With PBEsol on HSE06 geometries, we obtain for Nb on Hf's site in monoclinic HfO2 (P21/c) (charge 0, spin 1/2, about C1 symmetry, nucleus: Hf with 7 O at 2.05 to 2.24 Å, 3.4 Å from the atom with the most spin) (remark: hardly checked against measurements for such a metal; the isotropic part lacks core polarization) an isotropic ¹⁷⁷Hf hyperfine coupling a of 5.61 MHz and an axial ¹⁷⁷Hf hyperfine coupling b (A∥ = a + 2b) of 0.64 MHz. With hybrid DFT (HSE06), we obtain for Ga on Hf's site next to N on O's site in HfZrO4 (Pc) (polar orthorhombic phase, Hf and Zr in alternate (001) planes, charge +3, spin 1/2, on the O site with 1 Hf and 2 Zr at a mean 2.11 Å, about C1 symmetry, nucleus: Hf with 7 O at 2.09 to 2.27 Å, 2.98 Å from the atom with the most spin) (remark: the isotropic part lacks core polarization) an isotropic ¹⁷⁷Hf hyperfine coupling a of 20.0 MHz and an axial ¹⁷⁷Hf hyperfine coupling b (A∥ = a + 2b) of 1.82 MHz. Calculations on the complex formed by C on the O site and Hf on the Zr site in monoclinic zirconium dioxide (No. 14) (charge -1, spin 1/2, on the O site with 4 Zr at a mean 2.21 Å, about C1 symmetry, nucleus: Hf with 6 O at 2.08 to 2.25 Å and 1 C at 2.23 Å, part of the defect, 2.23 Å from the atom with the most spin) with PBEsol on HSE06 geometries (remark: this charge is never the stable one; the isotropic part lacks core polarization) yield an isotropic ¹⁷⁷Hf hyperfine coupling a of -14.8 MHz and an axial ¹⁷⁷Hf hyperfine coupling b (A∥ = a + 2b) of -0.40 MHz. Calculations on the complex formed by Hf on the Al site and S on the N site in 2H-aluminum nitride (charge +1, spin 1/2, about Cs symmetry, nucleus: Hf with 4 N at 2.03 to 2.40 Å and 1 S at 2.41 Å, part of the defect and with the most spin) with hybrid DFT (HSE06) (remark: hardly checked against measurements for such a metal; the orbital term is left out, and may be large; the isotropic part lacks core polarization) yield an isotropic ¹⁷⁷Hf hyperfine coupling a of -46.4 MHz and an axial ¹⁷⁷Hf hyperfine coupling b (A∥ = a + 2b) of -11.7 MHz. With PBEsol on HSE06 geometries, we obtain for the complex formed by Hf on the Al site and Hf on the Al site in θ-aluminum oxide (charge +1, spin 1/2, on the Al site with 6 O at a mean 1.93 Å and the Al site with 6 O at a mean 1.93 Å, about Cs symmetry, nucleus: Hf with 6 O at 2.02 to 2.15 Å, part of the defect and with the most spin, mean of 2 alike) (remark: hardly checked against measurements for such a metal; the orbital term is left out, and may be large; the isotropic part lacks core polarization) an isotropic ¹⁷⁷Hf hyperfine coupling a of -25.2 MHz and an axial ¹⁷⁷Hf hyperfine coupling b (A∥ = a + 2b) of -11.3 MHz. Calculations on the complex formed by Hf on the La site and H in an interstitial position in A-type lanthana (charge -1, spin 1/2, about Cs symmetry, nucleus: Hf with 5 O at 2.05 to 2.12 Å and 1 H at 2.10 Å, part of the defect, 4.13 Å from the atom with the most spin) with r2SCAN on HSE06 geometries (remark: hardly checked against measurements for such a metal; a lower, rearranged state exists; the cell is far too small for this state; the isotropic part lacks core polarization) yield an isotropic ¹⁷⁷Hf hyperfine coupling a of 11.1 MHz and an axial ¹⁷⁷Hf hyperfine coupling b (A∥ = a + 2b) of 0.34 MHz. Calculations on the complex formed by B on the Si site and the O vacancy in hafnium orthosilicate (HfSiO4) (No. 141) (charge +2, spin 1/2, about Cs symmetry, nucleus: Hf with 8 O at 2.10 to 2.26 Å, 4.15 Å from the atom with the most spin, mean of 2 alike) with r2SCAN on HSE06 geometries (remark: the isotropic part lacks core polarization) yield an isotropic ¹⁷⁷Hf hyperfine coupling a of -2.25 MHz and an axial ¹⁷⁷Hf hyperfine coupling b (A∥ = a + 2b) of -0.07 MHz.